Computed values

Formula	Space group	Theory	Remark	E_f [eV/atom]
tetragonal Ag1 Ba2 O6 Sb1	I4/m, tetragonal	r²SCAN	-	-1.90
CoRhCl6	R-3	optPBE-vdW	doubtful: it includes the strain energy of another functional's geometry	-0.70
orthorhombic RhPd3 intermetallic	Pmmn, orthorhombic	r²SCAN	doubtful	0.07
C7H7BrO4	P-1	PBEsol+D3	doubtful: it includes the strain energy of another functional's geometry	-0.50